{"compound": "silicon carbide (SiC)", "space_group": "F4̄3m, No. 216", "system": "under [210] uniaxial tensile stress", "method": "r2SCAN", "relative change in volume ΔV/V0 under 30% tensile strain [%]": 16.9, "relative change in volume ΔV/V0 under 32.5% tensile strain [%]": 17.6, "relative change in volume ΔV/V0 under 35% tensile strain [%]": 18.4}
{"compound": "aluminium phosphide (AlP)", "space_group": "F4̄3m, No. 216", "system": "under [111] uniaxial tensile stress", "method": "r2SCAN", "relative change in volume ΔV/V0 under 15% tensile strain [%]": 10.8, "relative change in volume ΔV/V0 under 17.5% tensile strain [%]": 13.1, "relative change in volume ΔV/V0 under 20% tensile strain [%]": 15.7}
{"compound": "hafnium disulphide (HfS₂)", "space_group": "P3̄m1, No. 164", "system": "1T, tensile strain along [101̄0] with all other stresses allowed to relax", "method": "r²SCAN+rVV10", "remark": "past the first instability in r2SCAN+rVV10", "relative change in volume ΔV/V0 under 15% tensile strain [%]": 8.4, "relative change in volume ΔV/V0 under 17.5% tensile strain [%]": 9.5, "relative change in volume ΔV/V0 under 20% tensile strain [%]": 10.6, "relative change in volume ΔV/V0 under 22.5% tensile strain [%]": 11.8, "relative change in volume ΔV/V0 under 25% tensile strain [%]": 12.8, "relative change in volume ΔV/V0 under 27.5% tensile strain [%]": 13.8}
{"compound": "BAs", "space_group": "F-43m", "system": "in compression along [111], other stresses relaxed", "method": "r2SCAN", "(V − V0)/V0 at 23.1% strain in compression [%]": -14.0, "(V − V0)/V0 at 23.6% strain in compression [%]": -14.0, "(V − V0)/V0 at 24% strain in compression [%]": -13.9, "(V − V0)/V0 at 24.5% strain in compression [%]": -13.7, "(V − V0)/V0 at 25% strain in compression [%]": -13.5, "(V − V0)/V0 at 26% strain in compression [%]": -12.1}
{"compound": "germanium (Ge)", "space_group": "Fd3̄m, No. 227", "system": "periodically ordered alloy containing 1 Bi_Ge per 16 Ge lattice sites, charge-neutral Ge₁₅Bi cell with F4̄3m symmetry, under [111] uniaxial tensile stress, remaining stresses zero", "method": "r2SCAN", "relative change in volume ΔV/V0 under 11.9% tensile strain [%]": 7.7}
{"compound": "quicklime (CaO)", "space_group": "Fm3̄m, No. 225", "system": "under [110] uniaxial tensile stress", "method": "r2SCAN", "relative change in volume ΔV/V0 under 15% tensile strain [%]": 9.3}
{"compound": "cadmium telluride (CdTe)", "space_group": "F4̄3m, No. 216", "system": "under (001)[100] shear, all other stress components relaxed", "method": "r2SCAN", "volumetric strain at a shear strain of 21% [%]": -1.4, "volumetric strain at a shear strain of 24.5% [%]": -2.0, "volumetric strain at a shear strain of 25.8% [%]": -2.4, "volumetric strain at a shear strain of 26.5% [%]": -3.1, "volumetric strain at a shear strain of 26.9% [%]": -3.4, "volumetric strain at a shear strain of 27.4% [%]": -4.7}
{"compound": "indium(III) arsenide (InAs)", "space_group": "F4̄3m, No. 216", "system": "hydrostatic tensile loading", "method": "r2SCAN", "ΔV/V0 at an average linear strain of 12% [%]": 40.5, "ΔV/V0 at an average linear strain of 14% [%]": 48.2, "ΔV/V0 at an average linear strain of 16% [%]": 56.1, "ΔV/V0 at an average linear strain of 18% [%]": 64.3}
{"compound": "tungsten (W)", "space_group": "Im3̄m, No. 229", "system": "periodically ordered alloy containing 1 Os_W per 16 W lattice sites, charge-neutral W₁₅Os cell with Pm-3m symmetry, uniaxial tensile loading along [100], all other stress components relaxed to zero", "method": "r2SCAN", "relative change in volume ΔV/V0 under 15% tensile strain [%]": 4.5}
{"compound": "germanium monotelluride (GeTe)", "space_group": "R3m, No. 160", "system": "polar rhombohedral structure, uniaxial tension along [21̄1̄0], other stresses relaxed", "method": "r2SCAN", "remark": "past the first instability in r2SCAN", "relative change in volume ΔV/V0 under 5% tensile strain [%]": 2.1, "relative change in volume ΔV/V0 under 7.5% tensile strain [%]": 3.5, "relative change in volume ΔV/V0 under 10% tensile strain [%]": 5.0, "relative change in volume ΔV/V0 under 12.5% tensile strain [%]": 6.5, "relative change in volume ΔV/V0 under 15% tensile strain [%]": 8.0, "relative change in volume ΔV/V0 under 17.5% tensile strain [%]": 9.4}
{"compound": "Pt2Si", "space_group": "I4/mmm", "system": "in shear on (011) along [11-1], other stresses relaxed", "method": "r2SCAN", "volumetric strain at a shear strain of 1.4% [%]": -0.1, "volumetric strain at a shear strain of 2.4% [%]": -0.1, "volumetric strain at a shear strain of 3% [%]": -0.1, "volumetric strain at a shear strain of 3.5% [%]": -0.2, "volumetric strain at a shear strain of 4.4% [%]": -0.2, "volumetric strain at a shear strain of 5.2% [%]": -0.2}
{"compound": "cobalt disilicide (CoSi₂)", "space_group": "Fm3̄m, No. 225", "system": "CaF2-type, under uniaxial tensile stress along [211]", "method": "r2SCAN", "remark": "past the first instability in r2SCAN", "relative change in volume ΔV/V0 under 17.5% tensile strain [%]": 6.8, "relative change in volume ΔV/V0 under 20% tensile strain [%]": 8.3, "relative change in volume ΔV/V0 under 22.5% tensile strain [%]": 9.6, "relative change in volume ΔV/V0 under 25% tensile strain [%]": 10.6, "relative change in volume ΔV/V0 under 26.2% tensile strain [%]": 11.1, "relative change in volume ΔV/V0 under 27.5% tensile strain [%]": 11.0}
{"compound": "InP", "space_group": "F-43m", "system": "ordered alloy with B on 1 of 8 In sites, neutral In7BP8 cell of symmetry F-43m, in shear on (111) along [11-2], other stresses relaxed", "method": "r2SCAN", "volumetric strain at a shear strain of 21% [%]": -1.4, "volumetric strain at a shear strain of 24.5% [%]": -1.9, "volumetric strain at a shear strain of 28% [%]": -2.6, "volumetric strain at a shear strain of 29.8% [%]": -2.9}
{"compound": "magnesium aluminum oxide (MgAl₂O₄)", "space_group": "Fd3̄m, No. 227", "system": "spinel structure, tensile strain along [100], other stress components free to relax", "method": "r2SCAN", "relative change in volume ΔV/V0 under 15% tensile strain [%]": 5.9}
{"compound": "pentatitanium trisilicide (Ti₅Si₃)", "space_group": "P6₃/mcm, No. 193", "system": "Mn₅Si₃-type phase, under pure shear stress on (011̄0) along [0001]", "method": "r2SCAN", "volumetric strain at a shear strain of 1.4% [%]": 0.0, "volumetric strain at a shear strain of 3.5% [%]": 0.1, "volumetric strain at a shear strain of 7% [%]": 0.2, "volumetric strain at a shear strain of 10.5% [%]": 0.5, "volumetric strain at a shear strain of 14% [%]": 0.9, "volumetric strain at a shear strain of 17.5% [%]": 1.5}
{"compound": "zirconium disilicide (ZrSi₂)", "space_group": "Cmcm, No. 63", "system": "C49-type, c < a < b, uniaxial tensile stress along [001], other stress components zero", "method": "r2SCAN", "remark": "past the first instability in r2SCAN", "relative change in volume ΔV/V0 under 10% tensile strain [%]": 4.8, "relative change in volume ΔV/V0 under 12.5% tensile strain [%]": 6.2, "relative change in volume ΔV/V0 under 15% tensile strain [%]": 7.5, "relative change in volume ΔV/V0 under 17.5% tensile strain [%]": 9.3, "relative change in volume ΔV/V0 under 20% tensile strain [%]": 10.7, "relative change in volume ΔV/V0 under 22.5% tensile strain [%]": 12.0}